an As vacancy near the interface of Al0.25Ga0.75As strained in-plane to the GaAs(001) lattice (3.5-Å depth into GaAs relative to interface 1, bonded to 4 Ga atoms) was studied in DFT-HSE06 (remark: one site in one model; a metastable level; the defect moves or rebonds away from this site; not converged with the cell's size; this method missed its lab check), where its E(-2/-3) − EV, with EV of Al0.25Ga0.75As equals 0.86 eV and its CTL (-2/-3) depth below the Al0.25Ga0.75As CBM equals 0.71 eV.